Relaxed structures from a DFT study of Si on Al's site next to a vacancy of N in AlN (P63mc)

They can include metastable forms and reference structures, such as a clean host or a free molecule. Learned potentials proposed many of the starting structures, and made any amorphous part.

A periodic cell (Al79N79Si, charge -3, net moment 1 μB), relaxed in HSE06:
159
Lattice="-12.4285 0 0 6.2142 -5.3817 9.9579 -1.5536 13.4542 0" pbc="T T T"
N -1.53 0.879 0.006
Al -12.414 1.805 0.032
Al -9.33 1.791 0
Al -6.238 1.793 0.034
Al -4.676 4.511 0.027
Al -1.545 4.504 0.031
Al -3.11 7.183 0.001
Al -6.226 12.54 0.031
Al -3.111 12.532 0.034
Al -12.445 12.564 -0.001
N -10.878 -0.899 1.9
N -7.768 -0.895 1.891
N -4.665 -0.916 1.927
N -9.312 1.795 1.906
N -6.244 1.804 1.93
N -3.19 1.84 1.912
N -10.862 4.5 1.892
N -7.774 4.485 1.89
N -4.689 4.513 1.926
N -1.541 4.498 1.93
N -9.317 7.161 1.853
N -6.223 7.176 1.882
N -3.109 7.178 1.903
N 0.007 7.173 1.885
N -4.668 9.843 1.897
N -1.543 9.849 1.894
N -10.867 9.864 1.874
N -7.756 9.868 1.861
N -1.556 -1.007 1.96
N 0.086 1.846 1.959
Al -1.563 0.897 2.178
Al -9.3 8.955 2.437
Al -10.861 0.896 2.513
Al -7.775 0.894 2.505
Al -4.671 0.901 2.483
Al -9.324 3.59 2.491
Al -6.226 3.595 2.503
Al -3.122 3.593 2.476
Al 0.019 3.605 2.514
Al -10.866 6.286 2.484
Al -7.772 6.279 2.482
Al -4.671 6.295 2.499
Al -1.548 6.288 2.497
Al -6.222 8.965 2.488
Al -3.104 8.974 2.495
Al 0.01 8.963 2.476
Al -4.669 11.633 2.52
Al -1.545 11.639 2.515
Al -10.874 11.659 2.476
Al -7.775 11.651 2.495
N -1.551 0.887 4.315
N -9.262 8.932 4.275
N -9.313 -1.791 4.353
N -6.229 -1.795 4.376
N -3.118 -1.812 4.415
N 0.025 -1.811 4.413
N -7.773 0.9 4.398
N -4.675 0.884 4.393
N 1.572 0.883 4.411
N -9.322 3.594 4.394
N -6.219 3.592 4.399
N -3.111 3.598 4.388
N 0.007 3.602 4.409
N -7.755 6.271 4.363
N -4.66 6.287 4.395
N -1.556 6.286 4.39
N 1.547 6.283 4.366
N -6.202 8.959 4.37
N -3.097 8.972 4.395
N 0.003 8.96 4.353
Al -1.546 -0.888 4.936
Al -3.089 1.773 4.915
Al -0.017 1.776 4.927
Al 1.617 9.831 4.942
Al -7.771 -0.908 5.002
Al -4.678 -0.914 4.993
Al 1.582 -0.918 5
Al -9.319 1.799 4.993
Al -6.213 1.792 4.979
Al -7.772 4.5 4.995
Al -4.661 4.488 4.974
Al -1.556 4.487 4.972
Al 1.557 4.507 5
Al -9.318 7.188 5.009
Al -6.226 7.181 4.983
Al -3.104 7.18 4.985
Al 0.011 7.183 4.996
Al -7.78 9.853 5.014
Al -4.667 9.853 5.001
Al -1.523 9.851 4.999
N -6.067 -3.514 6.827
N -3.099 1.781 6.847
N -9.315 6.999 6.819
N -3.072 -3.609 6.893
N 0.019 -3.62 6.896
N -4.649 -0.883 6.888
N -1.532 -0.918 6.863
N 1.582 -0.89 6.898
N -7.725 -0.794 6.885
N -6.192 1.819 6.879
N -0.003 1.782 6.853
N 3.11 1.818 6.892
N -7.745 4.466 6.889
N -4.654 4.489 6.876
N -1.572 4.455 6.873
N 1.534 4.469 6.891
N -0.064 7.088 6.878
N -6.21 7.169 6.88
N -3.115 7.164 6.885
Si 2.226 9.485 7.181
Al -3.106 -1.807 7.447
Al -4.653 0.893 7.445
Al -1.547 0.877 7.432
Al -3.113 3.564 7.443
Al -0.005 3.574 7.445
Al -6.236 -1.823 7.465
Al 0.037 -1.818 7.466
Al 3.189 -1.747 7.542
Al -7.749 0.946 7.478
Al 1.556 0.904 7.459
Al -6.204 3.597 7.465
Al 3.104 3.616 7.468
Al -1.58 6.239 7.471
Al -7.791 6.296 7.464
Al -4.672 6.284 7.466
Al 1.565 6.314 7.465
Al 0.01 8.875 7.54
Al -6.237 8.979 7.466
Al -3.093 8.96 7.479
N -4.661 0.899 9.35
N -1.553 0.89 9.342
N -3.111 3.578 9.348
N -4.654 -4.485 9.377
N -1.567 -4.486 9.378
N -6.219 -1.78 9.381
N -3.108 -1.796 9.362
N -0.001 -1.794 9.378
N 1.544 0.918 9.366
N 4.667 0.924 9.381
N -6.208 3.591 9.365
N -0.007 3.582 9.35
N 3.106 3.595 9.373
N -7.764 6.268 9.373
N -4.666 6.281 9.367
N -1.572 6.263 9.37
N 1.537 6.273 9.381
N 1.47 -4.522 9.456
N 3.095 -1.699 9.46
Al 3.104 -3.586 9.847
Al -4.664 -0.897 9.945
Al -1.557 -0.901 9.946
Al -3.106 1.781 9.928
Al -0.009 1.798 9.944
Al -4.658 4.488 9.942
Al -1.555 4.478 9.936
Al -6.204 1.8 9.951
Al 1.545 4.487 9.952
Al 4.663 4.488 9.954
Al -3.11 7.177 9.956

A periodic cell (Al79N79Si, charge -1, net moment 1 μB), relaxed in HSE06:
159
Lattice="-12.4285 0 0 6.2142 -5.3817 9.9579 -1.5536 13.4542 0" pbc="T T T"
Al -12.398 1.745 0.017
Al -9.33 1.758 0.026
Al -6.218 1.786 -0.001
Al -3.092 1.784 0.001
Al -10.873 4.476 0.009
Al -12.425 7.184 0.007
Al -9.333 7.191 0.005
Al -10.894 9.894 0.006
Al -7.777 9.876 0.002
Al -4.65 9.873 0.006
Al -1.525 9.893 0.022
Si -12.342 12.509 0.045
Al -9.348 12.559 0.009
Al -6.207 12.553 0.007
Al -3.054 12.556 0.016
N -7.816 -0.905 1.891
N -4.655 -0.908 1.904
N -1.483 -0.921 1.912
N 0.06 1.738 1.914
N -9.316 1.832 1.91
N -6.219 1.78 1.901
N -3.08 1.771 1.905
N -10.875 4.495 1.908
N -7.766 4.497 1.895
N -4.655 4.469 1.89
N -1.534 4.464 1.898
N -9.334 7.201 1.901
N -6.213 7.181 1.895
N -3.107 7.162 1.893
N 0.001 7.193 1.904
N -1.583 9.846 1.905
N -10.901 9.922 1.889
N -7.778 9.874 1.896
N -4.663 9.866 1.901
Al -7.801 0.879 2.493
Al -4.656 0.889 2.485
Al -1.51 0.87 2.507
Al -9.32 3.6 2.497
Al -6.22 3.578 2.474
Al -3.095 3.572 2.478
Al 0.024 3.554 2.493
Al -10.881 6.292 2.491
Al -7.777 6.293 2.471
Al -4.66 6.268 2.469
Al -1.544 6.273 2.477
Al -9.357 9.018 2.483
Al -6.224 8.982 2.477
Al -3.114 8.961 2.488
Al -0.006 9.011 2.495
Al -7.808 11.669 2.484
Al -4.632 11.661 2.491
Al -11.152 11.824 2.461
Al -10.8 0.791 2.585
Al -1.432 11.651 2.583
N -9.309 -1.802 4.437
N -6.221 -1.787 4.387
N -3.119 -1.789 4.391
N -7.773 0.902 4.401
N -4.661 0.898 4.389
N -1.551 0.895 4.41
N -9.315 3.605 4.398
N -6.218 3.585 4.376
N -3.102 3.583 4.38
N -0.003 3.594 4.395
N -7.773 6.285 4.37
N -4.659 6.27 4.369
N -1.55 6.276 4.38
N 1.552 6.281 4.392
N -9.33 8.974 4.384
N -6.22 8.98 4.374
N -3.119 8.958 4.387
N -0.009 8.97 4.402
N -0.066 -1.827 4.499
N 1.551 0.97 4.502
Al 1.541 -0.891 4.904
Al -6.215 7.181 4.93
Al -7.783 -0.901 4.98
Al -4.671 -0.898 4.974
Al -1.576 -0.899 5.016
Al -9.312 1.816 5.013
Al -6.218 1.791 4.973
Al -3.107 1.791 4.978
Al -0.008 1.811 5.016
Al -7.763 4.494 4.967
Al -4.661 4.474 4.951
Al -1.554 4.487 4.973
Al 1.554 4.487 4.982
Al -9.324 7.184 4.965
Al -3.105 7.171 4.956
Al 0 7.179 4.978
Al -1.569 9.849 5.01
Al -7.779 9.874 4.965
Al -4.662 9.87 4.969
Al 1.547 9.88 4.98
N -4.661 4.474 6.845
N -6.208 7.174 6.813
N -6.212 -3.594 6.869
N -3.108 -3.592 6.871
N -0.002 -3.608 6.908
N 3.109 -3.601 6.892
N -7.757 -0.897 6.895
N -4.665 -0.901 6.881
N -1.575 -0.89 6.916
N 1.549 -0.895 6.874
N -6.211 1.795 6.877
N -3.113 1.797 6.882
N -0.018 1.806 6.915
N 3.126 1.808 6.913
N -7.759 4.493 6.868
N -1.556 4.488 6.877
N 1.557 4.487 6.886
N -9.312 7.175 6.869
N -3.098 7.176 6.85
N 0.006 7.168 6.885
Al 3.099 -1.793 7.448
Al 1.554 0.895 7.449
Al -7.744 6.291 7.429
Al -4.66 6.277 7.383
Al -6.212 8.948 7.428
Al -6.213 -1.805 7.472
Al -3.118 -1.804 7.479
Al 0.001 -1.793 7.451
Al -7.758 0.894 7.478
Al -4.663 0.894 7.469
Al -1.565 0.902 7.488
Al -6.211 3.589 7.46
Al -3.113 3.593 7.463
Al -0.002 3.598 7.479
Al 3.119 3.601 7.477
Al -1.556 6.282 7.466
Al 1.566 6.282 7.472
Al -3.113 8.962 7.471
Al 0.004 8.963 7.48
Al 3.111 8.967 7.468
N -4.651 -4.591 9.331
N -7.672 6.324 9.332
N -4.685 6.294 9.257
N -1.56 -4.491 9.366
N 1.561 -4.49 9.38
N 4.679 -4.495 9.372
N -6.197 -1.832 9.379
N -3.121 -1.822 9.376
N -0.003 -1.798 9.367
N 3.114 -1.803 9.365
N -4.662 0.892 9.371
N -1.566 0.902 9.385
N 1.557 0.902 9.366
N 4.673 0.888 9.38
N -6.212 3.592 9.357
N -3.121 3.606 9.364
N 0.001 3.602 9.378
N 3.127 3.611 9.375
N -1.562 6.286 9.367
N 1.587 6.287 9.377
Al 1.557 -0.902 9.942
Al 3.116 1.799 9.95
Al -1.562 -0.907 9.953
Al 4.672 -0.916 9.954
Al 0.001 1.797 9.951

A periodic cell (Al79N79Si, charge +1, net moment 1 μB), relaxed in HSE06:
159
Lattice="-12.4285 0 0 6.2142 -5.3817 9.9579 -1.5536 13.4542 0" pbc="T T T"
Al -12.425 1.773 0.01
Al -9.279 1.813 0.018
Al -6.197 1.803 0.006
Al -10.875 4.489 0.002
Al -7.765 4.491 0.003
Al -4.655 4.475 0.005
Al -1.545 4.474 0
Al -9.331 7.185 0.001
Al -6.22 7.17 0.003
Al -3.116 7.151 0.005
Al -10.9 9.879 0.011
Al -7.778 9.867 0.004
Si -12.38 12.599 0.049
Al -9.299 12.587 0.018
Al -6.229 12.559 0.003
N -10.822 -0.866 1.844
N -7.749 -0.888 1.908
N -4.651 -0.897 1.902
N -1.527 -0.911 1.858
N -9.303 1.805 1.907
N -6.202 1.797 1.905
N -3.092 1.786 1.895
N 0.014 1.788 1.899
N -10.873 4.488 1.901
N -7.763 4.489 1.904
N -4.653 4.484 1.906
N -1.548 4.483 1.9
N -9.325 7.181 1.902
N -6.215 7.174 1.905
N -3.107 7.176 1.905
N -0.005 7.187 1.895
N -10.875 9.88 1.901
N -7.767 9.868 1.905
N -4.664 9.863 1.897
N -1.554 9.894 1.859
Al -10.854 0.933 2.502
Al -7.75 0.906 2.504
Al -4.65 0.897 2.493
Al -1.543 0.89 2.479
Al -9.317 3.601 2.494
Al -6.207 3.592 2.494
Al -3.101 3.584 2.49
Al 0.002 3.59 2.49
Al -10.881 6.284 2.485
Al -7.77 6.282 2.49
Al -4.661 6.279 2.495
Al -1.555 6.279 2.489
Al -9.32 8.972 2.492
Al -6.215 8.966 2.494
Al -3.109 8.974 2.479
Al -0.004 8.979 2.477
Al -10.834 11.661 2.503
Al -7.752 11.659 2.499
Al -4.651 11.654 2.479
Al -1.538 11.668 2.469
N -9.318 -1.788 4.388
N -6.207 -1.796 4.398
N -3.096 -1.795 4.382
N 0.018 -1.784 4.363
N -7.762 0.898 4.398
N -4.656 0.897 4.392
N -1.55 0.89 4.378
N 1.559 0.894 4.386
N -9.325 3.587 4.392
N -6.212 3.59 4.397
N -3.108 3.587 4.392
N -0.003 3.584 4.388
N -7.776 6.277 4.396
N -4.668 6.283 4.403
N -1.559 6.28 4.391
N 1.545 6.28 4.387
N -9.321 8.973 4.394
N -6.213 8.964 4.401
N -3.101 8.976 4.383
N -0.003 8.976 4.377
Al -7.759 -0.895 4.986
Al -4.651 -0.896 4.979
Al -1.544 -0.898 4.975
Al 1.561 -0.894 4.989
Al -9.317 1.794 4.983
Al -6.208 1.795 4.983
Al -3.102 1.792 4.978
Al -0.001 1.791 4.978
Al -7.771 4.48 4.97
Al -4.659 4.487 4.983
Al -1.555 4.484 4.978
Al 1.547 4.484 4.976
Al -9.332 7.176 4.968
Al -6.226 7.17 4.982
Al -3.11 7.18 4.978
Al -0.008 7.18 4.973
Al -7.764 9.865 4.985
Al -4.657 9.866 4.977
Al -1.55 9.874 4.973
Al 1.551 9.867 4.977
N -6.205 -3.598 6.894
N -3.113 -3.597 6.888
N 0.001 -3.584 6.873
N 3.109 -3.59 6.878
N -7.762 -0.903 6.885
N -4.656 -0.899 6.881
N -1.55 -0.902 6.875
N 1.557 -0.902 6.882
N -6.214 1.795 6.885
N -3.107 1.796 6.881
N -0.002 1.788 6.877
N 3.104 1.785 6.879
N -7.778 4.469 6.881
N -4.666 4.497 6.895
N -1.56 4.486 6.88
N 1.543 4.48 6.876
N -9.34 7.174 6.88
N -6.253 7.155 6.911
N -3.125 7.178 6.889
N -0.012 7.178 6.874
Al -7.818 6.249 7.448
Al -6.208 -1.797 7.469
Al -3.104 -1.794 7.467
Al 0.002 -1.793 7.473
Al 3.111 -1.797 7.472
Al -7.769 0.893 7.469
Al -4.66 0.897 7.469
Al -1.556 0.895 7.469
Al 1.55 0.892 7.473
Al -6.218 3.586 7.461
Al -3.111 3.59 7.469
Al -0.011 3.582 7.467
Al 3.086 3.575 7.466
Al -4.679 6.288 7.466
Al -1.563 6.278 7.465
Al 1.531 6.268 7.464
Al -6.213 8.954 7.466
Al -3.101 8.975 7.469
Al -0.001 8.969 7.465
Al 3.107 8.968 7.459
N -4.615 -4.548 9.411
N -1.538 -4.474 9.372
N 1.56 -4.487 9.367
N 4.689 -4.531 9.359
N -6.201 -1.82 9.372
N -3.108 -1.794 9.369
N 0.001 -1.792 9.372
N 3.117 -1.81 9.372
N -4.672 0.907 9.371
N -1.565 0.901 9.37
N 1.545 0.883 9.372
N 4.66 0.89 9.37
N -6.245 3.63 9.362
N -3.134 3.611 9.373
N -0.02 3.581 9.368
N 3.072 3.552 9.364
N -1.573 6.28 9.369
N 1.515 6.266 9.362
N -4.712 6.351 9.412
Al 4.597 4.494 9.916
Al 3.099 7.116 9.916
Al 3.12 -3.607 9.955
Al -6.228 1.806 9.954
Al 1.533 4.471 9.954

A periodic cell (Al79N79Si, charge +2), relaxed in HSE06:
159
Lattice="-12.4285 0 0 6.2142 -5.3817 9.9579 -1.5536 13.4542 0" pbc="T T T"
Al -7.765 9.868 0
Al -4.66 9.869 0.009
Al -6.215 12.556 0.008
Al -3.107 12.554 0.005
N -10.875 -0.893 1.899
N -7.77 -0.897 1.901
N -4.662 -0.904 1.909
N -1.548 -0.901 1.905
N -9.334 1.814 1.896
N -6.214 1.796 1.903
N -3.105 1.793 1.903
N 0.013 1.813 1.895
N -7.77 4.491 1.891
N -4.66 4.492 1.896
N -1.55 4.49 1.891
N -9.417 7.111 1.926
N 0.096 7.111 1.926
N -6.232 7.175 1.9
N -3.088 7.175 1.9
N -7.78 9.847 1.904
N -1.541 9.846 1.9
N -10.876 9.865 1.899
N -4.659 9.863 1.908
Al -10.875 0.892 2.497
Al -7.76 0.89 2.489
Al -4.661 0.891 2.495
Al -1.559 0.888 2.491
Al -9.227 3.552 2.525
Al -6.197 3.585 2.489
Al -3.124 3.583 2.489
Al -0.094 3.552 2.526
Si -10.875 6.286 2.505
Al -7.762 6.269 2.5
Al -4.66 6.284 2.489
Al -1.559 6.268 2.501
Al -9.337 8.985 2.499
Al -6.214 8.971 2.496
Al -3.105 8.97 2.496
Al 0.015 8.985 2.5
Al -10.876 11.666 2.49
Al -7.771 11.656 2.494
Al -4.66 11.658 2.498
Al -1.549 11.654 2.491
N 1.553 6.278 4.279
N -9.323 -1.795 4.389
N -6.217 -1.794 4.399
N -3.106 -1.792 4.402
N 0.003 -1.796 4.39
N -7.774 0.903 4.386
N -4.661 0.898 4.401
N -1.547 0.902 4.388
N 1.554 0.901 4.39
N -9.327 3.597 4.38
N -6.217 3.593 4.386
N -3.104 3.592 4.386
N 0.005 3.597 4.381
N -7.772 6.279 4.385
N -4.66 6.28 4.387
N -1.549 6.278 4.385
N -9.326 8.965 4.386
N -6.216 8.969 4.393
N -3.105 8.968 4.392
N 0.004 8.965 4.385
Al -7.773 -0.895 4.977
Al -4.661 -0.899 4.982
Al -1.548 -0.897 4.977
Al 1.553 -0.899 4.981
Al -9.324 1.784 4.989
Al -6.218 1.798 4.974
Al -3.103 1.797 4.975
Al 0.003 1.784 4.989
Al -7.756 4.492 4.993
Al -4.66 4.488 4.982
Al -1.565 4.492 4.993
Al 1.553 4.477 4.976
Al -9.302 7.187 4.978
Al -6.209 7.178 4.982
Al -3.111 7.179 4.983
Al -0.02 7.188 4.978
Al -7.766 9.865 4.979
Al -4.659 9.863 4.979
Al -1.556 9.868 4.982
Al 1.552 9.872 4.986
N -6.219 -3.595 6.88
N -3.105 -3.593 6.882
N 0.004 -3.591 6.881
N 3.107 -3.589 6.88
N -7.773 -0.892 6.882
N -4.661 -0.899 6.909
N -1.547 -0.893 6.883
N 1.554 -0.893 6.881
N -6.221 1.8 6.876
N -3.1 1.8 6.877
N 0.002 1.801 6.882
N 3.105 1.801 6.881
N -7.769 4.485 6.881
N -4.66 4.483 6.883
N -1.551 4.485 6.882
N 1.554 4.497 6.858
N -9.332 7.167 6.864
N -6.217 7.172 6.879
N -3.103 7.172 6.88
N 0.011 7.168 6.863
Al -6.234 -1.805 7.44
Al -3.088 -1.804 7.44
Al -4.661 0.918 7.422
Al 0.007 -1.797 7.466
Al 3.102 -1.795 7.467
Al -7.771 0.902 7.466
Al -1.55 0.902 7.467
Al 1.554 0.898 7.471
Al -6.215 3.592 7.471
Al -3.106 3.592 7.471
Al 0.002 3.593 7.473
Al 3.105 3.593 7.472
Al -7.769 6.279 7.47
Al -4.66 6.28 7.469
Al -1.551 6.28 7.472
Al 1.553 6.279 7.485
Al -6.214 8.965 7.465
Al -3.102 8.965 7.469
Al 0.002 8.967 7.47
Al 3.101 8.964 7.469
N -4.661 0.909 9.347
N -4.661 -4.483 9.368
N -1.555 -4.483 9.373
N 1.554 -4.49 9.369
N 4.662 -4.487 9.371
N -6.219 -1.793 9.376
N -3.103 -1.791 9.377
N 0 -1.794 9.37
N 3.108 -1.795 9.37
N -1.56 0.902 9.378
N 1.554 0.9 9.372
N 4.667 0.902 9.378
N -6.213 3.58 9.38
N -3.108 3.58 9.382
N 0.003 3.592 9.369
N 3.104 3.592 9.368
N -7.769 6.278 9.369
N -4.661 6.279 9.37
N -1.552 6.278 9.371
N 1.554 6.279 9.374
Al -4.661 -0.885 9.717
Al -6.213 -3.6 9.948
Al -3.108 -3.598 9.948
Al -1.539 -0.892 9.945
Al 4.647 -0.892 9.946
Al -6.21 1.792 9.934
Al -3.111 1.792 9.934
Al 0.003 -3.591 9.956
Al 3.105 -3.592 9.957
Al 1.554 -0.895 9.952
Al 0.003 1.801 9.955
Al 3.104 1.801 9.955
Al -4.661 4.491 9.955
Al 4.658 4.485 9.956
Al -6.215 7.173 9.955
Al -3.106 7.174 9.956

A periodic cell (Al79N79Si, charge +3, net moment 1 μB), relaxed in HSE06:
159
Lattice="-12.4285 0 0 6.2142 -5.3817 9.9579 -1.5536 13.4542 0" pbc="T T T"
Al -7.767 4.48 0
Al -4.673 4.501 0.001
Al -1.555 4.493 0.013
Al -9.321 7.174 0.013
Al -3.106 7.176 0
Al -10.876 9.868 0.011
Al -7.768 9.868 0.012
Al -12.427 12.558 0.007
Al -6.216 12.558 0.009
Al -12.287 1.877 0.077
Al -3.252 1.88 0.079
Al -3.107 12.398 0.076
N -10.884 -0.89 1.897
N -7.767 -0.888 1.896
N -4.652 -0.89 1.898
N -1.553 -0.891 1.911
N -9.329 1.79 1.894
N -6.205 1.789 1.893
N -3.103 1.793 1.912
N -0.005 1.792 1.911
N -10.883 4.472 1.893
N -7.766 4.473 1.898
N -4.652 4.477 1.896
N -1.555 4.48 1.902
N -6.205 7.171 1.897
N -3.106 7.179 1.898
N -0.008 7.173 1.897
N -4.655 9.88 1.892
N -1.559 9.88 1.892
N -9.322 7.178 1.952
N -10.871 9.866 1.95
N -7.771 9.865 1.951
Al -10.863 0.893 2.514
Al -7.767 0.907 2.489
Al -4.672 0.892 2.516
Al -1.555 0.899 2.514
Al -9.322 3.585 2.489
Al -6.209 3.584 2.491
Al -3.105 3.606 2.519
Al -0.008 3.603 2.516
Al -10.899 6.263 2.472
Al -7.744 6.259 2.47
Al -4.651 6.274 2.489
Al -1.562 6.278 2.491
Al -9.322 8.968 2.455
Al -6.19 8.957 2.471
Al -3.107 8.969 2.487
Al -0.024 8.959 2.471
Al -10.875 11.687 2.472
Al -7.767 11.687 2.473
Al -4.674 11.657 2.513
Al -1.54 11.657 2.512
N -9.328 -1.762 4.374
N -6.207 -1.762 4.376
N -3.107 -1.792 4.401
N -0.001 -1.791 4.399
N -7.767 0.908 4.387
N -4.656 0.904 4.402
N -1.555 0.897 4.398
N 1.549 0.906 4.4
N -9.323 3.592 4.39
N -6.207 3.584 4.392
N -3.105 3.585 4.403
N -0.008 3.583 4.403
N -7.745 6.26 4.375
N -4.655 6.271 4.389
N -1.559 6.271 4.391
N 1.53 6.259 4.376
N -6.187 8.961 4.375
N -3.107 8.967 4.389
N -0.027 8.961 4.374
N -9.322 8.971 4.645
Al -9.321 7.053 4.874
Al -7.663 9.928 4.875
Al 1.448 9.929 4.875
Al -7.768 -0.872 4.968
Al -4.648 -0.877 4.989
Al -1.554 -0.892 4.995
Al 1.541 -0.877 4.986
Al -9.32 1.8 4.983
Al -6.212 1.799 4.989
Al -3.105 1.799 5.002
Al -0.006 1.795 4.999
Al -7.757 4.463 4.975
Al -4.658 4.481 4.99
Al -1.559 4.483 4.997
Al 1.545 4.463 4.983
Al -6.195 7.163 4.967
Al -3.108 7.169 4.98
Al -0.019 7.164 4.969
Al -4.641 9.868 4.979
Al -1.573 9.868 4.98
Si -9.322 8.97 6.62
N -6.283 -3.627 6.834
N 3.176 -3.627 6.834
N -9.322 7.256 6.834
N -3.127 -3.59 6.88
N 0.02 -3.591 6.879
N -7.768 -0.9 6.868
N -4.677 -0.915 6.888
N -1.553 -0.899 6.89
N 1.57 -0.917 6.883
N -6.216 1.797 6.889
N -3.108 1.79 6.898
N 0.003 1.793 6.895
N 3.108 1.797 6.88
N -7.776 4.508 6.88
N -4.66 4.485 6.892
N -1.554 4.483 6.896
N 1.562 4.508 6.885
N -6.216 7.178 6.871
N -3.107 7.176 6.884
N 0.002 7.178 6.872
Al -6.236 -1.784 7.46
Al -3.107 -1.794 7.472
Al 0.002 -1.794 7.471
Al 3.127 -1.784 7.46
Al -7.77 0.905 7.468
Al -4.664 0.898 7.477
Al -1.554 0.898 7.485
Al 1.559 0.896 7.469
Al -6.214 3.594 7.472
Al -3.108 3.585 7.486
Al 0 3.591 7.476
Al 3.108 3.589 7.467
Al -7.75 6.291 7.455
Al -4.655 6.274 7.472
Al -1.56 6.274 7.474
Al 1.536 6.292 7.458
Al -6.214 8.949 7.457
Al 0 8.949 7.457
Al -3.107 8.967 7.461
N -4.678 -4.485 9.351
N -1.554 -4.487 9.36
N 1.57 -4.485 9.351
N -6.227 -1.808 9.353
N -3.112 -1.799 9.369
N 0.006 -1.798 9.369
N 3.118 -1.807 9.353
N -4.661 0.898 9.382
N -1.557 0.897 9.389
N 1.559 0.897 9.366
N 4.659 0.889 9.367
N -6.213 3.594 9.379
N -3.108 3.59 9.402
N -0.002 3.594 9.382
N 3.108 3.593 9.367
N -7.777 6.298 9.351
N -4.668 6.281 9.38
N -1.546 6.281 9.381
N 1.562 6.298 9.352
Al -3.089 -3.584 9.957
Al -0.018 -3.583 9.957
Al -4.649 -0.886 9.956
Al -6.221 1.792 9.955
Al 0.004 1.791 9.955
Al 1.552 4.469 9.954
Al 4.663 4.47 9.954
Al -3.107 7.177 9.954

A periodic cell (Al79N79Si, charge +4), relaxed in HSE06:
159
Lattice="-12.4285 0 0 6.2142 -5.3817 9.9579 -1.5536 13.4542 0" pbc="T T T"
Al -7.768 4.483 0.003
Al -1.555 4.504 0.019
Al -9.316 7.182 0.015
Al -3.104 7.179 0.001
Al -10.872 9.867 0.012
Al -7.772 9.869 0.013
Al -12.421 12.553 0.013
Al -6.222 12.554 0.015
Al -12.077 2.002 0.146
Al -3.463 2.006 0.148
Al -3.107 12.147 0.145
N -10.883 -0.889 1.9
N -7.767 -0.887 1.895
N -4.652 -0.89 1.902
N -1.554 -0.89 1.906
N -9.332 1.789 1.887
N -6.202 1.789 1.887
N -3.102 1.793 1.907
N -0.006 1.792 1.907
N -10.886 4.47 1.888
N -7.766 4.471 1.897
N -4.649 4.475 1.889
N -1.555 4.483 1.904
N -6.205 7.171 1.897
N -3.107 7.181 1.897
N -0.008 7.174 1.896
N -4.654 9.884 1.887
N -1.559 9.884 1.887
N -9.322 7.177 1.954
N -10.871 9.866 1.952
N -7.771 9.866 1.953
Al -10.853 0.883 2.531
Al -7.766 0.905 2.492
Al -4.682 0.883 2.533
Al -1.555 0.899 2.515
Al -9.321 3.586 2.49
Al -6.209 3.586 2.492
Al -3.101 3.622 2.535
Al -0.012 3.619 2.533
Al -10.899 6.265 2.475
Al -7.744 6.259 2.472
Al -4.652 6.277 2.491
Al -1.562 6.285 2.494
Al -9.321 8.967 2.451
Al -6.192 8.956 2.474
Al -3.107 8.968 2.488
Al -0.022 8.958 2.474
Al -10.871 11.685 2.475
Al -7.771 11.685 2.477
Al -4.689 11.653 2.53
Al -1.526 11.654 2.529
N -9.329 -1.759 4.377
N -6.207 -1.759 4.379
N -3.106 -1.79 4.406
N -0.001 -1.789 4.405
N -7.767 0.91 4.386
N -4.654 0.905 4.407
N -1.556 0.897 4.389
N 1.548 0.907 4.405
N -9.324 3.591 4.389
N -6.205 3.583 4.389
N -3.105 3.586 4.407
N -0.009 3.583 4.407
N -7.744 6.259 4.377
N -4.654 6.27 4.388
N -1.559 6.272 4.391
N 1.528 6.256 4.377
N -6.185 8.961 4.376
N -3.107 8.967 4.389
N -0.029 8.961 4.376
N -9.322 8.971 4.652
Al -9.321 7.046 4.871
Al -7.658 9.932 4.873
Al 1.444 9.933 4.874
Al -7.768 -0.87 4.97
Al -4.648 -0.875 4.995
Al -1.554 -0.89 5.001
Al 1.542 -0.875 4.993
Al -9.318 1.803 4.987
Al -6.213 1.801 4.991
Al -3.103 1.801 5.006
Al -0.008 1.795 5.003
Al -7.756 4.461 4.974
Al -4.659 4.482 4.993
Al -1.56 4.487 5.003
Al 1.546 4.462 4.986
Al -6.194 7.162 4.967
Al -3.108 7.168 4.98
Al -0.02 7.164 4.97
Al -4.639 9.866 4.982
Al -1.575 9.867 4.982
Si -9.322 8.97 6.587
N -6.286 -3.628 6.838
N 3.179 -3.628 6.839
N -9.322 7.259 6.838
N -3.126 -3.589 6.88
N 0.019 -3.589 6.88
N -7.768 -0.899 6.871
N -4.675 -0.913 6.891
N -1.553 -0.898 6.893
N 1.568 -0.914 6.886
N -6.216 1.796 6.888
N -3.106 1.792 6.898
N 0 1.792 6.893
N 3.109 1.798 6.882
N -7.775 4.505 6.879
N -4.659 4.485 6.892
N -1.555 4.485 6.897
N 1.561 4.505 6.886
N -6.216 7.178 6.873
N -3.107 7.174 6.883
N 0.002 7.179 6.875
Al -6.235 -1.782 7.45
Al -7.75 6.289 7.443
Al 1.536 6.29 7.447
Al -6.215 8.95 7.445
Al -3.107 8.963 7.45
Al 0 8.951 7.447
Al -3.107 -1.793 7.469
Al 0.001 -1.793 7.468
Al 3.126 -1.782 7.45
Al -7.769 0.907 7.468
Al -4.662 0.903 7.472
Al -1.555 0.898 7.487
Al 1.558 0.902 7.464
Al -6.21 3.592 7.467
Al -3.108 3.587 7.487
Al -0.005 3.589 7.471
Al 3.109 3.589 7.463
Al -4.654 6.272 7.471
Al -1.56 6.274 7.474
N -4.662 -4.489 9.346
N -1.553 -4.499 9.35
N 1.554 -4.488 9.347
N -6.22 -1.785 9.349
N 3.111 -1.783 9.348
N -7.762 6.281 9.346
N 1.547 6.281 9.348
N -3.114 -1.803 9.371
N 0.008 -1.8 9.371
N -4.655 0.913 9.377
N -1.56 0.893 9.39
N 1.554 0.917 9.361
N 4.66 0.893 9.368
N -6.199 3.585 9.374
N -3.106 3.593 9.403
N -0.018 3.586 9.377
N 3.109 3.6 9.368
N -4.669 6.279 9.382
N -1.545 6.281 9.383
Al 1.527 4.434 9.949
Al 4.687 4.436 9.949
Al -3.057 -3.59 9.951
Al -0.05 -3.587 9.951
Al -4.629 -0.849 9.951
Al 1.523 -0.841 9.954
Al -6.217 1.791 9.955
Al -0.007 1.792 9.956
Al -3.107 7.168 9.955
